DFT results

compound	case	theory	remark	momentum-transport cross section for collisions at 100 eV [Å²]	momentum-transport cross section for collisions at 300 eV [Å²]	momentum-transport cross section for collisions at 1000 eV [Å²]	momentum-transport cross section for collisions at 3000 eV [Å²]
free pair of neutral molybdenum and antimony atoms	lowest electronic state found, classical scattering by the repulsive part of the potential, by centre-of-mass energy	scalar-relativistic ωB97M-V	not checked against measurements	5.47	3.42	1.89	1.03
free pair of neutral beryllium and nitrogen atoms	lowest electronic state found, classical scattering by the repulsive part of the potential, by centre-of-mass energy	scalar-relativistic r²SCAN	not checked against measurements	0.989	0.417	0.145	0.0430
an isolated pair of neutral F and Au atoms	lowest electronic state found, classical scattering by the repulsive part of the potential, by centre-of-mass energy	scalar-relativistic LDA	not checked against measurements	3.16	1.96	1.03	0.510
free pair of neutral technetium and antimony atoms	lowest electronic state found, classical scattering by the repulsive part of the potential, by centre-of-mass energy	scalar-relativistic PBE0	not checked against measurements	5.40	3.43	1.90	1.04